HSE gives a nearest-neighbor Sn_Ge–P_Ge pair in diamond-cubic germanium (at the experimental lattice parameters, charge state +1, C_3v symmetry) an average P–Ge bond length (3 bonds of the defect P, 64-site supercell, single k-point) of 2.404 Å.